Simulation summary

Compound  Case  Theory  Remark  Isotropic ¹⁹³Ir hyperfine coupling a [MHz]
β-silicon nitride  substitutional Ir on the Si site, charge -1, spin 1, about Cs symmetry, nucleus: Ir with 5 N at 1.94 to 2.51 Å, part of the defect and with the most spin  DD-PBE0 on HSE06 geometries  transition-metal guests' couplings missed their lab check; the ground state is unsure; much of the isotropic part may be the PAW potential's error; the PAW potential made test molecules' isotropic parts too large; the orbital term is left out, and may be large; the isotropic part lacks core polarization  -69.9
monoclinic hafnia  substitutional Ir on the Hf site, charge +2, spin 3/2, about C1 symmetry, nucleus: Ir with 6 O at 1.86 to 2.01 Å, part of the defect and with the most spin  PBEsol on HSE06 geometries  transition-metal guests' couplings missed their lab check; the ground state is unsure; much of the isotropic part may be the PAW potential's error; the PAW potential made test molecules' isotropic parts too large; the orbital term is left out, and may be large; the isotropic part lacks core polarization  -42.1